Crystal & Functional & Remark & Thermochemical threshold energy at 0 K [eV] \\
\hline
the gas-phase dissociative electron attachment e⁻ + Si(SiH3)Cl → SiCl + SiH3⁻ & B2GP-PLYP-D3(BJ)//ωB97X-D3(BJ) & not checked against measurements & 1.14 \\